Simulation summary

crystalline V/amorphous ZrO2 stack; r²SCAN (remark: a learned potential made the glass); work function Φ of the detached electrode: 4.679 eV; work of adhesion Wad for rigid separation: 4.130 J/m2